Calculated properties

Task: estimate the r2SCAN+rVV10 result for pristine MgO(100) after adsorption of 2.8 HF/nm² (1.41 nm² cell) (remark: a rebuilt layer, which a real surface needn't reach; from a provisional projection).
Answer: ⟨ICOHP⟩ of F–Mg bonds, added F bound to 2 Mg -1.46 eV and mean fluorine–magnesium bond order (ICOBI) for added fluorine bound to 2 Mg 0.13